amorphous In-Zn oxide (In:Zn = 1:3), Zn atom (bonded to 4 O; 3.08 Å from the defect) at an O vacancy holding one H (charge +1; as H on metal; the missing O was bonded to 3 In and 1 Zn; nearest metals Zn at 2.0 Å, In at 2.1 Å, In at 2.2 Å, In at 2.7 Å and Zn at 2.8 Å) | LAK on r2SCAN geometries (remark: such values missed their lab check; a learned potential made the glass; the sign means little, as η is near 1) | C_Q (e²qQ/h) of ⁶⁷Zn: 14.6 MHz
amorphous oxide with a metal composition of In:Ga:Zn = 1:1:2, Zn atom (bonded to 5 O at 2.00 to 2.17 Å), defect-free, quenched sample 2 | r2SCAN with semicore states (remark: such values missed their lab check; a learned potential made the glass) | C_Q (e²qQ/h) of ⁶⁷Zn: 21.7 MHz
low-density amorphous InGaZnO4 (5.24 g/cm³), Zn atom (neighbours O at 1.84, 1.91 and 1.99 Å; nearest metal Ga at 2.73 Å; 2.75 Å from the defect) at an O vacancy (charge +2; the missing O was bonded to 2 Ga and 1 Zn; nearest metals Zn at 2.8 Å, Ga at 3.0 Å, Ga at 3.1 Å, Ga at 3.1 Å and Zn at 3.1 Å) | LAK on r2SCAN geometries (remark: such values missed their lab check; a learned potential made the glass; includes a lasting rearrangement of the glass) | C_Q (e²qQ/h) of ⁶⁷Zn: 47.9 MHz | η_Q: 0.69
amorphous oxide with a metal composition of In:Ga:Zn = 1:1:4, Zn atom (bonded to 4 O; 2.74 Å from the defect) at interstitial H (charge -1; as a hydroxyl; nearest metals Zn at 2.2 Å, Zn at 2.7 Å, In at 2.7 Å, Zn at 2.7 Å and Zn at 2.8 Å) | HSE06 on r2SCAN geometries (remark: such values missed their lab check; a learned potential made the glass; it may ionize in a larger cell; metals trap two of the electrons, and in HSE06 such forms are almost never as stable as charge +1) | C_Q (e²qQ/h) of ⁶⁷Zn: 14.8 MHz